We ran LDA on the tin carbide SnC (P63mc) (-1.6% axial strain in the [11-20] direction) and found that its theoretical VBM–CBM gap is 0.9 eV.